{"compound": "Si-O bond breaking by NH2O⁻ in the water-solvated Si(CH3)(OH)2-OSiH3 cluster model of a low-permittivity organosilicate", "system": "3 further explicit waters, etchant at 1 mol/L, associative path", "method": "ωB97M-V/SMD//B3LYP-D4", "remark": "this method missed its lab check", "Gibbs energy of the reactant complex relative to the separated reactants (25 °C) [kJ/mol]": -25.0, "Gibbs energy of the first transition state relative to the separated reactants (Si-O forms, 25 °C) [kJ/mol]": 22.8, "Gibbs energy of the intermediate relative to the separated reactants (adduct, 25 °C) [kJ/mol]": 10.0, "Gibbs energy of the second transition state relative to the separated reactants (Si-O breaks, 25 °C) [kJ/mol]": 31.0, "Gibbs energy of the product complex relative to the separated reactants (25 °C) [kJ/mol]": -8.3}
{"compound": "reaction in water in which HF, acting with HCl, cleaves the Si–Ge bond of a SiH2(GeH3)-GeH3 cluster used to model SiGe", "system": "3 further explicit waters, etchant at 1 mol/L, its parts already together, direct path with no adduct", "method": "ωB97M-V/SMD//B3LYP-D4", "remark": "this method missed its lab check", "Gibbs energy of the reactant complex relative to the separated reactants (25 °C) [kJ/mol]": 33.6, "Gibbs energy of the transition state relative to the separated reactants (Si-F forms, Si-Ge breaks and 3 H transfers, 25 °C) [kJ/mol]": 116.1, "Gibbs energy of the product complex relative to the separated reactants (25 °C) [kJ/mol]": -46.6}
{"compound": "aqueous-phase scission of the aluminum–nitrogen bond in Al(OH)2(H2O)-NHAl(OH)2(H2O) (a molecular model for AlN) by HCl", "system": "3 further explicit waters, etchant at 1 mol/L, its parts already together, a path on which the metal first binds the new group", "method": "DLPNO-CCSD(T)/CBS//B3LYP-D4 plus ωB97M-V/SMD solvation", "remark": "this method missed its lab check; includes the metal's uptake of water; the metal may hold too few waters; forms with a further bridge, which can be much lower, were left out", "Gibbs energy of the reactant complex relative to the separated reactants (25 °C) [kJ/mol]": -36.7, "Gibbs energy of the first transition state relative to the separated reactants (Al-Cl forms, 25 °C) [kJ/mol]": -4.4, "Gibbs energy of the intermediate relative to the separated reactants (with the bond whole and a new group other than water on the metal, 25 °C) [kJ/mol]": -20.3, "Gibbs energy of the second transition state relative to the separated reactants (Al-N breaks, 25 °C) [kJ/mol]": 16.1, "Gibbs energy of the product complex relative to the separated reactants (25 °C) [kJ/mol]": -66.3}
{"compound": "the aqueous cleavage of the Si-N bond of Si(NH2)3-NHBH2 (a cluster model of SiBN) by H3PO4", "system": "3 further explicit waters, etchant at 1 mol/L, associative path", "method": "r2SCAN-D4/SMD//B3LYP-D4", "remark": "this method missed its lab check", "Gibbs energy of the reactant complex relative to the separated reactants (25 °C) [kJ/mol]": -18.3, "Gibbs energy of the first transition state relative to the separated reactants (Si-O forms and H transfer, 25 °C) [kJ/mol]": 14.6, "Gibbs energy of the first intermediate relative to the separated reactants (adduct, 25 °C) [kJ/mol]": -80.2, "Gibbs energy of the second transition state relative to the separated reactants (H transfer, 25 °C) [kJ/mol]": 8.7, "Gibbs energy of the second intermediate relative to the separated reactants (adduct, 25 °C) [kJ/mol]": 11.4, "Gibbs energy of the third transition state relative to the separated reactants (Si-N breaks, 25 °C) [kJ/mol]": 15.0}
{"compound": "the aqueous cleavage of the Si-O bond of Si(OH)3-OSiH3 (a cluster model of SiO2) by HF2⁻", "system": "3 further explicit waters, etchant at 1 mol/L, associative path", "method": "ωB97M-V/C-PCM//B3LYP-D4", "remark": "this method missed its lab check", "Gibbs energy of the reactant complex relative to the separated reactants (25 °C) [kJ/mol]": 18.9, "Gibbs energy of the first transition state relative to the separated reactants (Si-F forms and H transfer, 25 °C) [kJ/mol]": 46.0, "Gibbs energy of the intermediate relative to the separated reactants (adduct, 25 °C) [kJ/mol]": 30.8, "Gibbs energy of the second transition state relative to the separated reactants (Si-O breaks and H transfer, 25 °C) [kJ/mol]": 41.6, "Gibbs energy of the product complex relative to the separated reactants (25 °C) [kJ/mol]": 6.2}
{"compound": "water attack on cluster-modeled InSb (InCl2(H2O)-SbH2) with In-Sb bond rupture in aqueous solution", "system": "3 further explicit waters, in pure water, hydrolysis", "method": "r2SCAN-D4/SMD//B3LYP-D4", "remark": "this method missed its lab check; includes the metal's uptake of water; the metal may hold too few waters", "Gibbs energy of the reactant complex relative to the separated reactants (25 °C) [kJ/mol]": -2.2, "Gibbs energy of the first transition state relative to the separated reactants (H transfer, 25 °C) [kJ/mol]": 109.6, "Gibbs energy of the intermediate relative to the separated reactants (with the bond whole and no new group other than water on the metal, 25 °C) [kJ/mol]": 67.7, "Gibbs energy of the second transition state relative to the separated reactants (In-Sb breaks, 25 °C) [kJ/mol]": 70.4, "Gibbs energy of the product complex relative to the separated reactants (25 °C) [kJ/mol]": 65.9}
{"compound": "Si–O scission in SiO2 by F⁻(aq) with NH4⁺(aq) (cluster model: Si(OSiH3)3-OH)", "system": "3 further explicit waters, etchant at 1 mol/L, its parts already together, associative path", "method": "ωB97M-V/SMD//B3LYP-D4", "remark": "this method missed its lab check", "Gibbs energy of the reactant complex relative to the separated reactants (25 °C) [kJ/mol]": 16.2, "Gibbs energy of the first transition state relative to the separated reactants (Si-F forms, 25 °C) [kJ/mol]": 40.7, "Gibbs energy of the first intermediate relative to the separated reactants (adduct, 25 °C) [kJ/mol]": 21.7, "Gibbs energy of the second intermediate relative to the separated reactants (adduct, 25 °C) [kJ/mol]": 47.9, "Gibbs energy of the third transition state relative to the separated reactants (Si-O breaks, 25 °C) [kJ/mol]": 65.1, "Gibbs energy of the product complex relative to the separated reactants (25 °C) [kJ/mol]": 24.0}
{"compound": "Ge-Si bond breaking by OH⁻(aq) in SiGe modeled as a Ge(GeH3)2(OH)-SiH3 cluster", "system": "3 further explicit waters, etchant at 1 mol/L, associative path", "method": "ωB97M-V/SMD//B3LYP-D4", "remark": "this method missed its lab check", "Gibbs energy of the reactant complex relative to the separated reactants (25 °C) [kJ/mol]": 14.4, "Gibbs energy of the first transition state relative to the separated reactants (Ge-O forms and H transfer, 25 °C) [kJ/mol]": 31.7, "Gibbs energy of the first intermediate relative to the separated reactants (adduct, 25 °C) [kJ/mol]": 30.7, "Gibbs energy of the second transition state relative to the separated reactants (Ge-Si breaks, 25 °C) [kJ/mol]": 80.2, "Gibbs energy of the second intermediate relative to the separated reactants (with the bond broken and a new group on the center, 25 °C) [kJ/mol]": 75.1, "Gibbs energy of the third transition state relative to the separated reactants (H transfer, 25 °C) [kJ/mol]": 87.9}
{"compound": "Si-O bond breaking by HF2⁻ (aqueous, SiO_xN_y cluster model SiF3-OSi(NH2)3)", "system": "3 further explicit waters, etchant at 1 mol/L, associative path", "method": "LC-ωPBE-D3(BJ)/SMD//B3LYP-D4", "remark": "this method missed its lab check", "Gibbs energy of the reactant complex relative to the separated reactants (25 °C) [kJ/mol]": 26.2, "Gibbs energy of the first intermediate relative to the separated reactants (adduct, 25 °C) [kJ/mol]": -30.7, "Gibbs energy of the second transition state relative to the separated reactants (Si-F forms, 25 °C) [kJ/mol]": -1.0, "Gibbs energy of the second intermediate relative to the separated reactants (adduct, 25 °C) [kJ/mol]": -38.0, "Gibbs energy of the third transition state relative to the separated reactants (3 H transfers, 25 °C) [kJ/mol]": -13.7, "Gibbs energy of the third intermediate relative to the separated reactants (adduct, 25 °C) [kJ/mol]": -40.5}
{"compound": "InCl2(H2O)-AsH2 + Br2 reaction in water (In–As bond oxidation, cluster model of InAs)", "system": "3 further explicit waters, etchant at 1 mol/L, one-step oxidation", "method": "r2SCAN-D4/SMD//B3LYP-D4", "remark": "this method missed its lab check; includes the metal's uptake of water; the metal may hold too few waters", "Gibbs energy of the reactant complex relative to the separated reactants (25 °C) [kJ/mol]": 7.8, "Gibbs energy of the product complex relative to the separated reactants (25 °C) [kJ/mol]": -179.4}
{"compound": "aqueous-phase scission of the silicon–oxygen bond in Si(OH)2F-OSiH3 (a molecular model for SiO2) by HF", "system": "3 further explicit waters, etchant at 1 mol/L, associative path", "method": "LC-ωPBE-D3(BJ)/SMD//B3LYP-D4", "remark": "this method missed its lab check", "Gibbs energy of the reactant complex relative to the separated reactants (25 °C) [kJ/mol]": 17.1, "Gibbs energy of the first transition state relative to the separated reactants (Si-F forms and 2 H transfers, 25 °C) [kJ/mol]": 42.9, "Gibbs energy of the first intermediate relative to the separated reactants (adduct, 25 °C) [kJ/mol]": 30.8, "Gibbs energy of the second intermediate relative to the separated reactants (adduct, 25 °C) [kJ/mol]": 35.5, "Gibbs energy of the third transition state relative to the separated reactants (Si-O breaks, 25 °C) [kJ/mol]": 47.3, "Gibbs energy of the product complex relative to the separated reactants (25 °C) [kJ/mol]": 19.7}
{"compound": "the aqueous cleavage of the Ge-O bond of GeCl3-OGeH3 (a cluster model of GeO2) by HCl", "system": "3 further explicit waters, etchant at 1 mol/L, its parts already together, associative path", "method": "ωB97M-V/C-PCM//B3LYP-D4", "remark": "this method missed its lab check", "Gibbs energy of the reactant complex relative to the separated reactants (25 °C) [kJ/mol]": 30.3, "Gibbs energy of the first transition state relative to the separated reactants (Ge-Cl forms, 25 °C) [kJ/mol]": 44.1, "Gibbs energy of the first intermediate relative to the separated reactants (adduct, 25 °C) [kJ/mol]": 42.5, "Gibbs energy of the second transition state relative to the separated reactants (H transfer, 25 °C) [kJ/mol]": 46.9, "Gibbs energy of the second intermediate relative to the separated reactants (adduct, 25 °C) [kJ/mol]": 41.7, "Gibbs energy of the third transition state relative to the separated reactants (Ge-O breaks, 25 °C) [kJ/mol]": 47.0}
{"compound": "aqueous cleavage of the Zn-O bond of Zn(OH)(H2O)2-OZn(OH)(H2O)2 (a cluster model of an oxide of In, Ga, Zn or Sn, such as IGZO or ITO) by HF with H3O⁺", "system": "3 further explicit waters, etchant at 1 mol/L, its parts already together, a path on which the metal first binds the new group", "method": "PBE0-D3(BJ)/SMD//B3LYP-D4", "remark": "this method missed its lab check; includes the metal's uptake of water; the metal may hold too few waters; forms with a further bridge, which can be much lower, were left out", "Gibbs energy of the reactant complex relative to the separated reactants (25 °C) [kJ/mol]": -101.6, "Gibbs energy of the first transition state relative to the separated reactants (Zn-F forms, 25 °C) [kJ/mol]": -88.9, "Gibbs energy of the intermediate relative to the separated reactants (with the bond whole and a new group other than water on the metal, 25 °C) [kJ/mol]": -100.0, "Gibbs energy of the second transition state relative to the separated reactants (Zn-O breaks, 25 °C) [kJ/mol]": -71.4, "Gibbs energy of the product complex relative to the separated reactants (25 °C) [kJ/mol]": -89.0}
{"compound": "the aqueous oxidation of the Ga-Sb bond of GaCl2(H2O)-SbH2 (a cluster model of GaSb) by H2O2", "system": "3 further explicit waters, etchant at 1 mol/L, multistep oxidation", "method": "PBE0-D3(BJ)/SMD//B3LYP-D4", "remark": "this method missed its lab check; includes the metal's uptake of water; the metal may hold too few waters", "Gibbs energy of the reactant complex relative to the separated reactants (25 °C) [kJ/mol]": 1.3, "Gibbs energy of the first transition state relative to the separated reactants (Sb-O forms, O-O breaks and 4 H transfers, 25 °C) [kJ/mol]": 81.6, "Gibbs energy of the intermediate relative to the separated reactants (with the bond whole and no new group other than water on the metal after the oxidant has split, 25 °C) [kJ/mol]": -262.0, "Gibbs energy of the second transition state relative to the separated reactants (Ga-O forms and Ga-Sb breaks, 25 °C) [kJ/mol]": -247.6, "Gibbs energy of the product complex relative to the separated reactants (25 °C) [kJ/mol]": -331.0}
{"compound": "aqueous cleavage of the Si-Sb bond of SiH2(OH)-SbH2 (a cluster model of antimony-doped silicon) by water", "system": "3 further explicit waters, in pure water, direct path with no adduct", "method": "r2SCAN-D4/SMD//B3LYP-D4", "remark": "this method missed its lab check", "Gibbs energy of the reactant complex relative to the separated reactants (25 °C) [kJ/mol]": 11.6, "Gibbs energy of the first transition state relative to the separated reactants (Si-O forms, Si-Sb breaks and H transfer, 25 °C) [kJ/mol]": 55.7, "Gibbs energy of the intermediate relative to the separated reactants (with the bond broken and a new group on the center, 25 °C) [kJ/mol]": 32.8, "Gibbs energy of the second transition state relative to the separated reactants (H transfer, 25 °C) [kJ/mol]": 28.2, "Gibbs energy of the product complex relative to the separated reactants (25 °C) [kJ/mol]": -58.5}
{"compound": "Si–Si hydrolysis of Si(OH)3-SiH3 (silicon cluster model, aqueous, H3PO4-assisted)", "system": "3 further explicit waters, etchant at 1 mol/L, associative path", "method": "PBE0-D3(BJ)/SMD//B3LYP-D4", "remark": "this method missed its lab check", "Gibbs energy of the reactant complex relative to the separated reactants (25 °C) [kJ/mol]": 17.7, "Gibbs energy of the intermediate relative to the separated reactants (adduct, 25 °C) [kJ/mol]": 74.3, "Gibbs energy of the second transition state relative to the separated reactants (Si-Si breaks and 3 H transfers, 25 °C) [kJ/mol]": 97.7, "Gibbs energy of the product complex relative to the separated reactants (25 °C) [kJ/mol]": -71.0}
{"compound": "F⁻-induced Si–O bond scission in Si(CH3)3–OH (low-k SiCOH cluster model) in aqueous solution", "system": "3 further explicit waters, etchant at 1 mol/L, associative path", "method": "LC-ωPBE-D3(BJ)/SMD//B3LYP-D4", "remark": "this method missed its lab check", "Gibbs energy of the reactant complex relative to the separated reactants (25 °C) [kJ/mol]": 30.2, "Gibbs energy of the first transition state relative to the separated reactants (Si-F forms, 25 °C) [kJ/mol]": 91.4, "Gibbs energy of the intermediate relative to the separated reactants (adduct, 25 °C) [kJ/mol]": 76.8, "Gibbs energy of the second transition state relative to the separated reactants (Si-O breaks, 25 °C) [kJ/mol]": 105.7, "Gibbs energy of the product complex relative to the separated reactants (25 °C) [kJ/mol]": 78.7}
{"compound": "the aqueous cleavage of the Si-N bond of SiCl(OH)2-NHSiH3 (a cluster model of nitride with leftover Cl) by water (helped by H3PO4)", "system": "3 further explicit waters, etchant at 1 mol/L, associative path", "method": "ωB97M-V/C-PCM//B3LYP-D4", "remark": "this method missed its lab check", "Gibbs energy of the reactant complex relative to the separated reactants (25 °C) [kJ/mol]": 15.5, "Gibbs energy of the first transition state relative to the separated reactants (Si-O forms, 25 °C) [kJ/mol]": 41.9, "Gibbs energy of the first intermediate relative to the separated reactants (adduct, 25 °C) [kJ/mol]": 33.3, "Gibbs energy of the second transition state relative to the separated reactants (2 H transfers, 25 °C) [kJ/mol]": 48.5, "Gibbs energy of the second intermediate relative to the separated reactants (adduct, 25 °C) [kJ/mol]": -3.0, "Gibbs energy of the third transition state relative to the separated reactants (Si-N breaks, 25 °C) [kJ/mol]": 14.5}
{"compound": "H3PO4-facilitated water attack on cluster-modeled SiO2 (Si(OSiH3)3-OH) with Si-O bond rupture in an aqueous medium", "system": "3 further explicit waters, etchant at 1 mol/L, associative path", "method": "r2SCAN-D4/SMD//B3LYP-D4", "remark": "this method missed its lab check", "Gibbs energy of the reactant complex relative to the separated reactants (25 °C) [kJ/mol]": 7.7, "Gibbs energy of the first transition state relative to the separated reactants (Si-O forms and 2 H transfers, 25 °C) [kJ/mol]": 66.5, "Gibbs energy of the intermediate relative to the separated reactants (adduct, 25 °C) [kJ/mol]": 64.7, "Gibbs energy of the second transition state relative to the separated reactants (Si-O breaks, 25 °C) [kJ/mol]": 66.2, "Gibbs energy of the product complex relative to the separated reactants (25 °C) [kJ/mol]": 14.9}
{"compound": "the aqueous cleavage of the Si-O bond of Si(OH)2F-OSiH3 (a cluster model of SiO2) by NH3", "system": "3 further explicit waters, etchant at 1 mol/L, associative path", "method": "DLPNO-CCSD(T)/CBS//B3LYP-D4 plus ωB97M-V/SMD solvation", "remark": "this method missed its lab check", "Gibbs energy of the reactant complex relative to the separated reactants (25 °C) [kJ/mol]": 18.1, "Gibbs energy of the first transition state relative to the separated reactants (Si-N forms, 25 °C) [kJ/mol]": 43.4, "Gibbs energy of the first intermediate relative to the separated reactants (adduct, 25 °C) [kJ/mol]": 22.2, "Gibbs energy of the second transition state relative to the separated reactants (Si-O forms, 25 °C) [kJ/mol]": 66.7, "Gibbs energy of the second intermediate relative to the separated reactants (adduct, 25 °C) [kJ/mol]": 67.8, "Gibbs energy of the third transition state relative to the separated reactants (3 H transfers, 25 °C) [kJ/mol]": 110.3}
{"compound": "aqueous-phase scission of the yttrium–oxygen bond in Y(OH)F(H2O)-OY(OH)2(H2O) (a molecular model for Y2O3) by HF", "system": "3 further explicit waters, etchant at 1 mol/L, a path on which the metal first binds the new group", "method": "ωB97M-V/C-PCM//B3LYP-D4", "remark": "this method missed its lab check; includes the metal's uptake of water; the metal may hold too few waters; forms with a further bridge, which can be much lower, were left out", "Gibbs energy of the reactant complex relative to the separated reactants (25 °C) [kJ/mol]": -147.9, "Gibbs energy of the first transition state relative to the separated reactants (Y-F forms, 25 °C) [kJ/mol]": -94.0, "Gibbs energy of the first intermediate relative to the separated reactants (with the bond whole and a new group other than water on the metal, 25 °C) [kJ/mol]": -172.1, "Gibbs energy of the second intermediate relative to the separated reactants (with the bond whole and a new group other than water on the metal, 25 °C) [kJ/mol]": -116.7, "Gibbs energy of the third transition state relative to the separated reactants (Y-O breaks, 25 °C) [kJ/mol]": -117.4, "Gibbs energy of the product complex relative to the separated reactants (25 °C) [kJ/mol]": -99.6}
{"compound": "attack of HF2⁻ on Si(OH)3-CH2SiH3 (a cluster representing SiC or SiCO) with Si–C cleavage in water", "system": "2 further explicit waters, etchant at 1 mol/L, associative path", "method": "ωB97M-V/SMD//B3LYP-D4", "remark": "this method missed its lab check", "Gibbs energy of the reactant complex relative to the separated reactants (25 °C) [kJ/mol]": 6.7, "Gibbs energy of the first transition state relative to the separated reactants (Si-F forms, 25 °C) [kJ/mol]": 53.1, "Gibbs energy of the intermediate relative to the separated reactants (adduct, 25 °C) [kJ/mol]": 33.4, "Gibbs energy of the second transition state relative to the separated reactants (Si-C breaks and H transfer, 25 °C) [kJ/mol]": 148.1, "Gibbs energy of the product complex relative to the separated reactants (25 °C) [kJ/mol]": -83.3}
{"compound": "the aqueous cleavage of the Si-Si bond of Si(OH)3-SiH2OH (a cluster model of silicon) by HF", "system": "3 further explicit waters, etchant at 1 mol/L, associative path", "method": "LC-ωPBE-D3(BJ)/SMD//B3LYP-D4", "remark": "this method missed its lab check", "Gibbs energy of the reactant complex relative to the separated reactants (25 °C) [kJ/mol]": 17.5, "Gibbs energy of the first transition state relative to the separated reactants (Si-F forms and H transfer, 25 °C) [kJ/mol]": 55.2, "Gibbs energy of the first intermediate relative to the separated reactants (adduct, 25 °C) [kJ/mol]": 34.0, "Gibbs energy of the second transition state relative to the separated reactants (Si-Si breaks, 25 °C) [kJ/mol]": 98.5, "Gibbs energy of the second intermediate relative to the separated reactants (with the bond broken and a new group on the center, 25 °C) [kJ/mol]": 64.7, "Gibbs energy of the third transition state relative to the separated reactants (2 H transfers, 25 °C) [kJ/mol]": 74.1}
{"compound": "aqueous cleavage of the Si-Si bond of SiH(NH2)2-SiH3 (a cluster model of silicon-rich nitride) by HF2⁻", "system": "3 further explicit waters, etchant at 1 mol/L, associative path", "method": "ωB97M-V/SMD//B3LYP-D4", "remark": "this method missed its lab check", "Gibbs energy of the reactant complex relative to the separated reactants (25 °C) [kJ/mol]": 35.1, "Gibbs energy of the first intermediate relative to the separated reactants (adduct, 25 °C) [kJ/mol]": -31.7, "Gibbs energy of the second transition state relative to the separated reactants (Si-F forms, 25 °C) [kJ/mol]": 24.1, "Gibbs energy of the second intermediate relative to the separated reactants (adduct, 25 °C) [kJ/mol]": -7.4, "Gibbs energy of the third transition state relative to the separated reactants (Si-Si breaks, 25 °C) [kJ/mol]": 14.6, "Gibbs energy of the third intermediate relative to the separated reactants (with the bond broken and a new group on the center, 25 °C) [kJ/mol]": -30.2}